Computed values

[hybrid DFT (HSE06)] YAlCO [R-3m], neutral Al-on-Y antisite (next to 6 O), 32-atom cell: calculated maximum gap around the Fermi energy = 1.146 eV, calculated E_LUMO − E_HOMO = 1.146 eV
[hybrid DFT (HSE06)] O6Sn2Zr [#162]: calculated maximum gap around the Fermi energy = 5.113 eV, calculated E_LUMO − E_HOMO = 5.113 eV
[hybrid DFT (HSE06)] AlAsGa4Sb4 [#44], neutral aluminum-on-antimony antisite (Al_Sb) (site 1 of 4), supercell of 30 atoms (remark: doubtful): calculated maximum gap around the Fermi energy = 0.647 eV, total spin moment per cell = 0.500 μB, largest local magnetic moment (spin contribution) = 0.070 μB
[M08-HX] HgZn7SeTe7 [Pm], Bi substituting for Te (site 3 of 7), 1 in 14 (remark: doubtful): calculated maximum gap around the Fermi energy = 1.526 eV, total spin moment per cell = 0.000 μB, largest local magnetic moment (spin contribution) = 0.000 μB